Computed values

r2SCAN meta-GGA predicts that a cubic FeBe<sub>3</sub>(221) slab [Pm-3m] has a surface energy of 2.87 J/m². r2SCAN meta-GGA predicts that L12 Fe<sub>3</sub>Ge has a shear modulus of 74 GPa and a Young's modulus of 194 GPa. r²SCAN+rVV10 predicts that orthorhombic Ba<sub>2</sub>GeS<sub>4</sub> [Pnma] has a lowest optical vibration at Γ of 26 cm⁻¹ and a highest vibration at Γ, with the longitudinal shift of 441 cm⁻¹. r2SCAN meta-GGA predicts that monoclinic Sr<sub>2</sub>Mg<sub>3</sub>H<sub>10</sub> [C2/m] has a shear modulus of 30 GPa and a Young's modulus of 74 GPa. HSE06 hybrid DFT gives tetragonal Ag<sub>2</sub>ZnSnTe<sub>4</sub> [I-4] a Young's modulus of 43 GPa, a shear modulus of 16 GPa, a bulk modulus of 41 GPa and a universal index of elastic anisotropy of 0.81. r²SCAN+rVV10 predicts that monoclinic Ag<sub>2</sub>HgSiTeS<sub>3</sub> [Cm] has a formation energy of -0.32 eV per atom. r2SCAN meta-GGA gives D024 TiPd<sub>3</sub> [P6<sub>3</sub>/mmc] a shear modulus of 89 GPa and a Young's modulus of 232 GPa. r2SCAN meta-GGA predicts that a tetragonal LiY<sub>2</sub>GaO(211) slab [P4/mmm] has a surface energy of 1.35 J/m². HSE06 hybrid DFT gives trigonal Al<sub>2</sub>V<sub>4</sub>O<sub>9</sub> [P-3c1] a computed band gap of 2.38 eV. r2SCAN meta-GGA predicts that the (010) surface of BaRh5P3 [Cmcm] has a surface energy of 1.40 J/m². G0W0@r²SCAN (with r²SCAN's spin-orbit coupling added) gives thortveitite-type In2Ge2O7 [C2/m] a computed least direct gap by G0W0 with spin-orbit coupling of 4.49 eV and a computed excess of the least direct gap over the band gap by G0W0 with spin-orbit coupling of 0.00 eV. HSE06 hybrid DFT predicts that orthorhombic MgGa<sub>2</sub>GeN<sub>4</sub> [Pmn2<sub>1</sub>] has a computed least direct gap of 3.68 eV. diffusion Monte Carlo on cohesion (with LDA's fixed nodes, against r²SCAN) gives monoclinic Mg<sub>3</sub>Te<sub>2</sub>Se [Cc] a correction by diffusion Monte Carlo to the cohesive energy of 0.03 eV per atom. AFQMC on cohesion (with the RPA's size correction) gives rhombohedral CdInAsS [R3m] a cohesive energy by AFQMC of 2.971 eV per atom and a share of the cohesive energy that comes from correlation of 45 %. r2SCAN meta-GGA predicts that Ba2CdTe3 [Pnma] has a bulk modulus of 30 GPa. scattering in proportion to the density of states in r²SCAN with spin-orbit coupling gives LaCoAl4 [Pmma] (temperature: 300, doping: 20) a Seebeck coefficient with 10²⁰ electrons per cm³ at 300 K, with scattering in proportion to the density of states of 31 μV/K and a Seebeck coefficient with 10²⁰ holes per cm³ at 300 K, with scattering in proportion to the density of states of 32 μV/K.